tetragonal Au9AgIn2 (P4/mmm), neutral native Ag interstitial, 24-atom supercell, elemental reference states by DFT-HSE06 (remark: doubtful: it includes the strain energy of another functional's geometry) -> E_f 3.89 eV
Ga8PAs7 (Pmm2), neutral As-on-Ga antisite (site 5 of 5), 32-atom cell, from the pure elements by DFT-HSE06 (remark: doubtful: it includes the strain energy of another functional's geometry) -> E_f 2.68 eV
monoclinic Hg6SeTe5 (P2), neutral antisite Se on the Te sublattice (site 2 of 3), 24-atom supercell, elemental reference states by DFT-r2SCAN -> E_f -0.14 eV
tetragonal Ca2Pt4AgGa3 (P-4m2), neutral Ga vacancy defect (8-fold site), 30-atom supercell, elemental reference states by r²SCAN+SOC -> E_f 1.58 eV
tetragonal Y2HfRh2 (P4/mbm), neutral Hf vacancy defect, 30-atom supercell, elemental reference states by mBEEF (remark: doubtful: it includes the strain energy of another functional's geometry) -> E_f 1.70 eV
Zr2Pt3PdSi4 (P-4m2), neutral Pd interstitial, 40-atom cell, from the pure elements by PET-OMat-S (machine-learned potential) -> E_f 1.86 eV
trigonal Pu2O2S (P-3m1), neutral S vacancy defect, 30-atom supercell, elemental reference states by TM (remark: doubtful: it includes the strain energy of another functional's geometry) -> E_f 4.61 eV
tetragonal ordered Zr0.75Ti0.25N (I4/mmm), neutral Zr vacancy defect (site 1 of 2), 32-atom supercell, elemental reference states by DFT-HSE06 (remark: doubtful: it includes the strain energy of another functional's geometry) -> E_f 3.33 eV
Ga4Al2N5P (Cm), neutral Ga vacancy (site 3 of 4), 36-atom cell, from the pure elements by AM05 (remark: doubtful: it includes the strain energy of another functional's geometry) -> E_f 4.42 eV
Ba3Sc2Bi4 (C2/m), neutral Bi vacancy (6-fold site), 27-atom cell, from the pure elements by N12 (remark: doubtful: it includes the strain energy of another functional's geometry) -> E_f 1.75 eV
triclinic Pb3CdSSe3 (P1), neutral antisite Cd on the Pb sublattice (site 1 of 3), 32-atom supercell, elemental reference states by DFT-PBEsol -> E_f 0.21 eV
inverse perovskite Ca3TlN, neutral N vacancy defect, 40-atom supercell, elemental reference states by DFT-HSE06 (remark: doubtful: it includes the strain energy of another functional's geometry) -> E_f 0.84 eV
orthorhombic MgHfPt2Bi2 (Fdd2), neutral antisite Pt on the Mg sublattice, 24-atom supercell, elemental reference states by PET-OMat-S (machine-learned potential) -> E_f 1.91 eV
trigonal InCdTiCl6 (P312), neutral native In interstitial, 27-atom supercell, elemental reference states by DFT (LDA) (remark: doubtful: it includes the strain energy of another functional's geometry) -> E_f 0.73 eV
rhombohedral Hf2InN (R3m), neutral antisite Hf on the In sublattice, 28-atom supercell, elemental reference states by PET-OMat-S (machine-learned potential) -> E_f 0.51 eV
rhombohedral Cd6HgTe7 (R3m), neutral antisite Cd on the Te sublattice (site 2 of 7), 42-atom supercell, elemental reference states by rMS-RPBEl (remark: doubtful: it includes the strain energy of another functional's geometry) -> E_f 2.94 eV